DFT results

When NpSb3S6 (P21/m) is calculated with r2SCAN+rVV10, the mean Np Bader volume is 19.9 Å3, the mean Sb Bader volume is 23.3 Å3 and the mean S Bader volume is 26.4 Å3.
When Sr3Sc2IrO9 (strontium scandium iridium oxide) (P-3m1) is calculated with DFT (r2SCAN), the nearest-neighbour bond length d(Ir–O) is 1.92 Å, the nearest-neighbour bond length d(Sc–O) is 2.00 Å and the nearest-neighbour bond length d(Sr–O) is 2.75 Å.
We ran DFT (r2SCAN) on Cs2PdC2 (cesium palladium carbide) (P-3m1) and found that its formation energy per atom is -0.05 eV/atom.
When Bi2WO6 (Pca21) is calculated with GW (G₀W₀@r2SCAN), the computed energy band gap is 3.73 eV.